Calculated properties

a V_O filled by two H in amorphous InGaZnO<sub>4</sub> (mean over sites) was studied in HISS + transition-state theory with r2SCAN prefactors (remark: a learned potential made the glass; not checked against measurements; a larger cell would probably lower r2SCAN's barrier at some sites), where its log10 of the lowest-barrier hop's rate per second (charge 0, from two H on metals to H2, at 100 °C) equals -6.2, its log10 of the lowest-barrier hop's rate per second (charge 0, from two H on metals to H2, at 250 °C) equals -0.7 and its log10 of the lowest-barrier hop's rate per second (charge 0, from two H on metals to H2, at 400 °C) equals 2.4.
H2 adsorbed on methylated amorphous SiO2 (a model of SiOCH), with 2.8 Si-CH3 and 1.4 OH per nm², carrying the product of O-H* + Mo(NtBu)2(NMe2)2 → O-Mo(NtBu)2(NMe2)* + HNMe2 (1.45 nm² cell, gas at 10 Pa) was studied in transition-state theory on optB88-vdW//r2SCAN+rVV10 (remark: not checked against measurements; one patch of a glass that a learned potential made; the reference surface relaxed to a lower form; the slab may have a lower form), where its log10 of the equilibrium fractional coverage by the intact molecule, ignoring reactions (250 °C) equals -7.9.